Simulation summary

crystal & space group & case & functional & remark & result \\
\hline
hexagonal La$_{2}$O$_{3}$ & P-3m1, trigonal & complex of a substitutional silicon impurity at the lanthanum site and a substitutional zirconium impurity at the lanthanum site, charge +2, atom: Zr with 6 O at 2.10 to 2.20 Å, part of the defect & HSE06 ΔSCF on r²SCAN geometries & such values missed their lab check, which had only other elements & ΔE$_{B}$(Zr 3d) relative to Zr_La (q = +1) 0.15 eV \\
HfZrO4 & Pc & La on Zr's site next to Si on Hf's site, polar orthorhombic phase, Hf and Zr in alternate (001) planes, charge -1, atom: Zr with 8 O at 2.01 to 2.38 Å, 3.5 Å from the defect & PBEsol ΔSCF on r²SCAN geometries & such values missed their lab check, which had only other elements & Zr 3d XPS chemical shift relative to the defect-free host 0.02 eV \\